First-principles data

| Formula | Symmetry | System | Functional | Remark | Result |
|---|---|---|---|---|---|
| gas-phase dissociative ionization e⁻ + ZnH(OEt) → Zn(OEt)⁺ + H + 2 e⁻ | - | - | r²SCAN-D4//ωB97X-D3(BJ) | not checked against measurements | minimum energy thermochemically required for the reaction at 0 K 11.60 eV |
| monoclinic HfO2 | P2_1/c, no. 14 | Si_Hf–N_i complex, charge 0, spin 1/2, about C1 symmetry, nucleus: O with 1 Si at 1.85 Å and 3 Hf at 2.21 to 2.49 Å, 2.68 Å from the atom with the most spin | HSE06 | this charge is never the stable one | ¹⁷O principal hyperfine coupling constant (smallest in magnitude) -2.60 MHz; intermediate-magnitude principal value of the ¹⁷O hyperfine tensor -2.82 MHz; principal component of A(¹⁷O) with the largest absolute value -9.75 MHz; core-polarisation term of the isotropic ¹⁷O HFCC 1.55 MHz |
| hydrogen interstitial (H_i) in a-In-Ga-Zn-O with In:Ga:Zn = 4:1:1 | - | in charge state -1, with hydrogen bound to three indium atoms (1.84, 2.11, 2.41 Å) and 2.45 Å from the nearest oxygen | r2SCAN | a learned potential made the glass; this method's wavenumbers just missed their lab check | highest harmonic wavenumber of H 1488 cm⁻¹; Bader charge of H -0.46 e |
| elementary step Co(CH2CHCH2)(CO)* → Co(CO)* + CH2CHCH2* on CoSi2(110) with mixed Co/Si termination | - | - | harmonic transition-state theory on optB88-vdW//rev-vdW-DF2 | the same calculation in rev-vdW-DF2 missed its lab check on barriers; a much lower path may exist | log10 of the forward rate constant in s⁻¹ at 200 °C -1.1; log10 of the forward rate constant in s⁻¹ at 300 °C 1.3; log10 of the forward rate constant in s⁻¹ at 400 °C 2.9; log10 of the reverse reaction rate per site in s⁻¹ at unit coverages and 300 °C -9.3 |
| solid Zr(C15H27NSi)(C5H5)(Me) (C15H27NSi has SMILES Cc1c(C)c(C)[c-]([Si](C)(C)[N-]C(C)(C)C)c1C) | - | molecular crystal, space group Pna21, 4 formula units per primitive cell, an ordered model of a disordered crystal | rev-vdW-DF2 | - | density ρ 1.342 g/cm^3; shortest lattice parameter 9.937 Å; length of the second-longest crystallographic axis 13.398 Å; longest lattice parameter 15.651 Å |
| gas-phase reaction SiH3N(CH3)2 → SiH3NCH3 + CH3 | - | - | ωB97M-V//PBE0-D3(BJ) | not checked against measurements | reaction enthalpy ΔrH at T = 298 K 355.2 kJ/mol |
| Si dangling bond backed by two O and one Si near the SiO2/Si(111) interface | - | 1.4 Å into the amorphous SiO2 from interface 1, total charge 0, reaction: Si• + H2 → Si-H + H | HSE06 | one path at one site in one model; the released atom ends up bonded, not free; an end point may not be fully relaxed; more than one step, with one saddle converged; this method missed its lab check | forward energy barrier 0.54 eV |
| SiH3(NMe2) adsorbed on Si(111), with one H on each top Si atom | - | molecularly adsorbed at 0.87 per nm² | RPA@PBEsol//r²SCAN+rVV10 | not checked against measurements | ΔE_ads (negative means binding) -0.22 eV |
| one fluorine atom introduced into the amorphous MoN structure | - | in one cell, at the highest saddle of the easiest endless path, with nearby atoms Mo 2.07, Mo 2.13, N 2.26, N 2.30, N 2.35, Mo 2.40, Mo 2.56 Å away, without zero-point energy | r2SCAN | not checked against measurements; a most stable site has a host atom moved to another place, and a lower one may have been missed; for H in metallic glasses such barriers are mostly above the measured ones; a learned potential made the glass | diffusion barrier 2.18 eV |
| Ta-doped (11-22)[1-100] symmetric tilt GB in hcp Ru | - | substitutional at a Ru site 2.3 Å from the GB plane, one solute per 0.95 nm² | r2SCAN | this method missed its lab check | ΔE_seg (bulk Ru substitutional reference, negative = exothermic segregation) -0.12 eV |
| dissociation step *CCC → *C2 + *C on the (110) facet of CoAl terminated by both Al and Co | - | - | harmonic transition-state theory on RPBE//rev-vdW-DF2 | the program warned about an electronic state | log10 of the forward rate constant in s⁻¹ at 200 °C -2.2; log10 of the forward rate constant in s⁻¹ at 300 °C 0.4; log10 of the forward rate constant in s⁻¹ at 400 °C 2.2; log10 of the reverse reaction rate per site in s⁻¹ at unit coverages and 300 °C 2.4 |
| the gas-phase dissociative ionization e⁻ + CHBrI → CHBr + I⁺ + 2 e⁻ | - | - | CCSD(T)//ωB97X-D3(BJ) | not checked against measurements; a ground state's spin is unsure; spin-contaminated | minimum energy thermochemically required for the reaction at 0 K 12.61 eV |
| amorphous Al2O3 with 7.2 F per nm² | - | etch step HBr(g) → Br (on 1 Al) + H (on 1 O) (HBr splitting its H-Br bond, starting over Al and O), 1.11 nm² cell | r²SCAN+rVV10 | one patch of a glass that a learned potential made; the surface is metastable, as it has a lower form | ΔE_ZPE, adsorbed reactant to TS -0.05 eV; change in zero-point energy from the separated reactants to the transition state -0.01 eV; ZPE correction to the reactant adsorption energy 0.04 eV |
| amorphous multicomponent oxide with In, Ga and Zn cations in a mole ratio of 1:3:2 | - | Ga atom (bonded to 4 O at 1.82 to 1.89 Å) (the 3rd highest in coupling of 3 such), quenched structure 1, no defects | HSE06 on r²SCAN geometries | such values missed their lab check; a learned potential made the glass | gallium-71 quadrupolar coupling C_Q 17.1 MHz |
| unsupported (0001) nanosheet of 6 cation layers taken from the wurtzite polymorph of GaN (P6_3mc) | - | 2×2 surface unit cell (35 Å²) with 3 each of OH⁻ and H⁺ adsorbed on the positive and negative sides, respectively | r²SCAN+rVV10 | not checked against measurements | ECoN in cation layer 1 (numbered from the positive face of the polarization) 3.9; ECoN in cation layer 2 (numbered from the positive face of the polarization) 4.0; ECoN in cation layer 3 (numbered from the positive face of the polarization) 4.0; ECoN in cation layer 4 (numbered from the positive face of the polarization) 4.0; ECoN in cation layer 5 (numbered from the positive face of the polarization) 4.0; ECoN in cation layer 6 (numbered from the positive face of the polarization) 4.0 |
| gas-phase dissociative electron attachment e⁻ + GaCl(NMe2)2 → GaCl(NMe2)⁻ + NMe2 | - | - | r²SCAN-D4//ωB97X-D3(BJ) | not checked against measurements | minimum energy thermochemically required for the reaction at 0 K 0.55 eV |